Zn2SSe [P-4m2, No. 115], at p = 3 GPa / GGA-PBE / enthalpy relative to the P3m1 structure -4.42 meV/atom
ScBN2 [Pna21, No. 33], at p = 5 GPa / r²SCAN / enthalpy relative to the P3m1 structure -508.4 meV/atom